DFT results

- amorphous SiO2 with 4.1 OH/nm², band of the bend of OH bonded to Si (one mode per cell) at the reacting site after the step O-H* + O-Si(nPr)Cl2* → (O)2Si(nPr)Cl* + HCl (earlier: Si(nPr)Cl3 binds at O-H and loses Cl as HCl), supercell cross-section 1.5 nm²: PBEsol (remark: not checked against measurements; one small patch, and a learned potential made the glass; the product may have lower forms) infrared intensity (per cell, field normal to the surface) 20 km/mol